Simulation summary

| compound | symmetry | system | functional | remark | change in unrelaxed cleavage energy per Ru atom with respect to the pristine crystal [eV] | ideal cleavage strength (rigid separation, estimated at the opening where the r2SCAN stress peaks) [GPa] | relative change in peak traction compared with the pure crystal, estimated at the r2SCAN peak opening [%] |
|---|---|---|---|---|---|---|---|
| Cu (copper) | Fm-3m, no. 225 | brittle cleavage along a (111) sheet of Ru solutes occupying Cu lattice sites, 1 Ru per 4 primitive in-plane unit cells (planar density 4.52 × 10¹⁴ cm⁻²), electrically neutral cell, fracture plane between layers initially 2.06 Å apart | PBEsol on rescaled r2SCAN geometries | not checked against measurements; may be of another magnetic state | 0.39 | 26.4 | 11.5 |